Calculated properties

Task: estimate the HSE06 ΔSCF on r2SCAN geometries result for a Zn atom (neighbours O at 1.97, 2.00, 2.05 and 2.11 Å; nearest metal In at 2.98 Å; 1.86 Å from the defect) at an O vacancy (charge +2; the missing O was bonded to 1 In, 1 Ga and 2 Zn; nearest metals Zn at 1.9 Å, Ga at 2.4 Å, Zn at 2.5 Å, In at 2.6 Å and Ga at 3.4 Å) in InGaZnO4 in the amorphous phase (remark: not checked against measurements; a learned potential made the glass; includes a lasting rearrangement of the glass; without the cell's charged background, about 0.2 eV higher per unit of positive charge).
Answer: core-level Zn 2p binding-energy shift (relative to its element's mean in the defect-free film) 0.58 eV